## BiLuF6 (Fm-3m)
HSE06 hybrid DFT results
calculated direct band gap: 6.78 eV

## Cs2NaBF6 (Amm2)
r2SCAN meta-GGA results
calculated direct band gap: 6.81 eV

## BeNa2O2 (Ibam)
HSE06 hybrid DFT results
calculated direct band gap: 5.66 eV
density ρ: 2.84 g/cm³
energy relative to the most stable decomposition products: 8 meV atom⁻¹

## BrF2 (C2)
HSE06 hybrid DFT results
calculated direct band gap: 3.68 eV

## TaTl3Te4 (I-43m)
HSE06 hybrid DFT results
calculated direct band gap: 2.16 eV

## AgAuF4 (I4/mcm)
HSE06 hybrid DFT results
calculated direct band gap: 3.54 eV
density ρ: 6.66 g/cm³
energy relative to the most stable decomposition products: -108 meV atom⁻¹

## Ga2Sr3As4 (C2/c)
HSE06 hybrid DFT results
calculated direct band gap: 1.46 eV

## Ba2GeH4 (Fmm2)
HSE06 hybrid DFT results
calculated direct band gap: 1.21 eV
density ρ: 4.34 g/cm³

## Be2CuAsS (P4/nmm)
HSE06 hybrid DFT results
calculated direct band gap: 2.39 eV

## AuAgBr3Cl (C2)
HSE06 hybrid DFT results
calculated direct band gap: 1.69 eV

## rock-salt BaO (Fm-3m)
HSE06 hybrid DFT results
calculated direct band gap: 3.30 eV
density ρ: 6.02 g/cm³
energy relative to the most stable decomposition products: -498 meV atom⁻¹
expt.: smallest direct gap = 3.98 eV (NaCl type, single crystal, 2 K, direct gap at X point), density = 6.001 g/cm³ (rock salt, 296 K, X-ray density)

## TaLaO4 (P2_1/m)
HSE06 hybrid DFT results
calculated direct band gap: 4.02 eV
density ρ: 7.56 g/cm³
energy relative to the most stable decomposition products: 134 meV atom⁻¹

## CrLi4N3 (Cmce)
HSE06 hybrid DFT results
calculated direct band gap: 2.01 eV

## Si2O7B2 (P-3)
HSE06 hybrid DFT results
calculated direct band gap: 7.83 eV

## alpha-BeI2 (Ibam)
HSE06 hybrid DFT results
calculated direct band gap: 4.99 eV

## KLuC2O6 (C2/c)
PBE0 results
calculated direct band gap: 7.19 eV
density ρ: 4.33 g/cm³
energy relative to the most stable decomposition products: -47 meV atom⁻¹

## AlPO4 (Cmcm)
PBE0 results
calculated direct band gap: 8.15 eV
density ρ: 3.48 g/cm³
energy relative to the most stable decomposition products: 96 meV atom⁻¹
expt.: AlPO4 (berlinite, hexagonal, P3121): density = 2.618 g/cm³ (X-ray)

## NbInF6 (R-3)
r2SCAN+U results
calculated direct band gap: 3.07 eV

## PbRbCl3 (Pnma)
HSE06 hybrid DFT results
calculated direct band gap: 4.41 eV

## Cs2AuSb (Cmcm)
r2SCAN meta-GGA results
calculated direct band gap: 1.46 eV

## TlCdVO4 (R3)
HSE06 hybrid DFT results
calculated direct band gap: 4.52 eV

## KAsSe2 (Cc)
HSE06 hybrid DFT results
calculated direct band gap: 2.61 eV

## phenakite-type BeLi2F4
HSE06 hybrid DFT results
calculated direct band gap: 10.06 eV

## rhombohedral LaOF
HSE06+D3 results
calculated direct band gap: 5.88 eV
density ρ: 6.22 g/cm³
energy relative to the most stable decomposition products: -55 meV atom⁻¹
expt.: LaOF (phase not stated): density = 6.02 g/cm³